Calculated properties

| Crystal | Space group | Case | Functional | Remark | Result | observed |
|---|---|---|---|---|---|---|
| diamond-cubic germanium (111) | - | 6.7 Å thick hydrogen-passivated film | LDA | - | calculated band gap 0.90 eV | - |
| L12 Cu3Pt | - | - | PBE | - | lattice constant a 3.728 Å; density 12.36 g/cm³; mean distance to the nearest neighbour 2.636 Å; shortest distance between two atoms 2.636 Å | a = 3.682 Å (ordered Cu3Au type) |
| CuNi | P4/mmm | - | PBE | - | net magnetic moment 0.23 μB per atom | - |
| AlIn6P7 | I-4m2, No. 119 | neutral vacant In site (site 2 of 3), 28-atom simulation cell, with respect to the elemental phases | PBE+D3 | doubtful: it includes the strain energy of another functional's geometry | formation energy 3.69 eV | - |
| TaTiSi2 | Cmmm | neutral Ti vacancy, 32-atom cell, from the pure elements | SevenNet-l3i5 (machine-learned potential) | doubtful: it relaxed to a cell whose proportions differ from the given one's by over 8% | formation energy 2.00 eV | - |
| ZnMg2O3 | P-3m1, No. 164 | neutral vacant Zn site, cell size N_atoms = 24 | r2SCAN+D3(BJ)-ATM | - | net spin moment of the cell 2 μB; largest spin moment on one atom 0.232 μB | - |
| ordered Sn0.375Si0.625 | Amm2, No. 38 | - | PBEsol | - | formation energy 0.15 eV per atom | - |
| Nb2TaK3O9 | P4mm, No. 99 | - | PBEsol | - | calculated widest gap near the Fermi level 1.346 eV; calculated gap between filled and empty levels 1.346 eV | - |